First-principles data

Crystal & Space group & Theory & Computed lowest direct bandgap [eV] \\
\hline
CdZnP$_{4}$ & Pc, no. 7 & HSE & 2.481 \\